First-principles data

According to PET-OMat-S (machine-learned potential), a (11-20)-oriented surface of Ti2AgAl3 intermetallic [P3m1] (4.4 Å slab) has a specific surface energy of 1.3 J/m^2.
According to MACE-MPA-0 (machine-learned potential), a (100)-oriented surface of U2Fe2Sn intermetallic [P4/mbm] (7.2 Å slab) has a specific surface energy of 1.4 J/m^2.
According to GGA-PBEsol, a (110)-oriented surface of Sc4FeZn3 intermetallic [P4/mmm] (6.8 Å slab) has a specific surface energy of 1.6 J/m^2.
At the PET-OMat-S (machine-learned potential) level, a (010)-oriented surface of lanthanum gold bromide La4AuBr5 [C2/m] (4.1 Å slab) shows a specific surface energy of 0.4 J/m^2.
According to LDA, a (100)-oriented surface of tungsten titanium oxide WTiO4 [P21212] (11.6 Å slab) (remark: doubtful: it includes the strain energy of another functional's geometry) has a specific surface energy of 1.7 J/m^2.
According to HSE, a (110)-oriented surface of nickel molybdenum oxide NiMoO4 [Cmcm] (4.7 Å slab) has a specific surface energy of 0.6 J/m^2.
According to GGA-PBEsol, a (101)-oriented surface of Ru4FeIr4 intermetallic [I4/mmm] (6.8 Å slab) has a specific surface energy of 3.5 J/m^2.
At the GGA-PBEsol level, a (11-20)-oriented CdZn2STe2 surface [P3m1] (4.2 Å slab) shows a specific surface energy of 0.3 J/m^2.
According to PET-OMAD-S (machine-learned potential), a (110)-oriented surface of V4Pt5Au intermetallic [P4/mmm] (5.7 Å slab) has a specific surface energy of 2.6 J/m^2.
At the GGA-PBEsol level, the (100) surface of YCu2Si2 [I4/mmm] (5.9 Å film) shows a specific surface energy of 1.9 J/m^2.
At the r²SCAN+D3(BJ) level, a (11-20)-oriented InAlNSb surface [P3m1] (7.8 Å slab) (remark: doubtful: it includes the strain energy of another functional's geometry) shows a specific surface energy of 0.3 J/m^2.
According to PET-OMat-S (machine-learned potential), a (100)-oriented surface of TaNi5 intermetallic [Cmmm] (9.0 Å slab) has a specific surface energy of 2.5 J/m^2.
At the r²SCAN level, a (010)-oriented surface of cesium thallium arsenide Cs2TlAs [Amm2] (8.4 Å slab) shows a specific surface energy of 0.3 J/m^2.
At the GGA-PBEsol level, a (101)-oriented surface of TaIr2 intermetallic [I41/amd] (7.7 Å slab) shows a specific surface energy of 3.5 J/m^2.
According to LDA, a (110)-oriented surface of rubidium uranium gold selenide RbUAuSe3 [Cmcm] (7.9 Å slab) (remark: doubtful: it includes the strain energy of another functional's geometry) has a specific surface energy of 0.6 J/m^2.
According to GGA-PBEsol, the (100) surface of Pd2In3 [P4/mbm] (10.9 Å film) has a specific surface energy of 1.0 J/m^2.